compound, space group, system, method, remark, result
HfPd2, I4/mmm, -, LAK, -, density of states within about 0.4 eV of the Fermi level 0.502 states/eV per atom
(100) Y₂Ni₂Ga surface, "Immm, No. 71", 4.1 Å film, vdW-DF-cx, doubtful: it includes the strain energy of another functional's geometry, surface energy 1.73 J/m²
(010) Co₅Pt₆Cu surface, "Cmmm, No. 65", 17.1 Å film, EAM (force field), -, surface energy 2.59 J/m²
SnSi₁₅, "Pmm2, No. 25", -, HISS, -, theoretical widest gap near the Fermi level 1.092 eV; theoretical gap between filled and empty levels 1.092 eV
MgHgS₂, -, "(010)-cut slab, about 9 Å thick (on the ordered crystal's own axes), with Cd for the outermost Hg", vdW-DF3-opt1, -, electron affinity 4.72 eV
(110) SrY₃In₂ surface, "Pmc2₁, No. 26", 9.3 Å film, BLYP, doubtful: it includes the strain energy of another functional's geometry, surface energy 0.76 J/m²
(001) MgAgF₄ surface, "P2₁/c, No. 14", 8.1 Å film, HSE12, -, work function 7.38 eV
LaTlI, -, "Ra on the La site in a sheet, 1 in 8", GGA-PBEsol, "doubtful: the moment doesn't fit the electron count, so bands are partly filled on this k-mesh", net spin moment of the cell 0.552 μB; largest spin moment on one atom 0.031 μB
Li₂PbGeCl₆, "R3, No. 146", "Ni on the Li site (site 1 of 2), 1 in 6", r2SCAN meta-GGA, -, net spin moment of the cell 1 μB; largest spin moment on one atom 1.003 μB
Mn₂CoSn, "F4̄3m, No. 216", -, r2SCAN meta-GGA, "doubtful: the run may have ended in a false, metastable or unconverged electronic or spin state", density of states within about 0.4 eV of the Fermi level 0.406 states/eV per atom; spin polarisation near the Fermi level -18.69 %; largest spin moment on one atom 3.921 μB
(101̄0) TiTaAl surface, "P6₃/mmc, No. 194", 11.8 Å film, DFT-LDA, -, density of states within about 0.2 eV of the Fermi level 0.790 states/eV per atom
ScAuIn, P63/mmc, "(10-10) surface, 16.5 Å film", r2SCAN meta-GGA, -, theoretical band gap 0.00 eV